{"formula": "CrTa", "sg": "Cmmm", "xc": "PBEsol", "volume per atom [Å^3/atom]": 14.6}
{"formula": "CoNi4Si10", "sg": "I4/m", "xc": "MACE-MPA-0 (machine-learned potential)", "volume per atom [Å^3/atom]": 13.3}